Calculated properties

hydroxylated α-cristobalite SiO2(101) (single silanols, 4.9 OH/nm²), band of the O-H stretch of weakly hydrogen-bonded OH bonded to Si (the lower in wavenumber of 2 such; one mode per cell) at the reacting site before the step O-H* + Hf(NEtMe)4 → O-Hf(NEtMe)3* + HNEtMe, simulation cell of 1.6 nm² / r2SCAN+rVV10 / average length of the stretching bonds: 0.968 Å / Cartesian spring constant between the bonded atoms along the internuclear axis: 47.1 eV/Å² / H-bond contact distance between H and O: 2.30 Å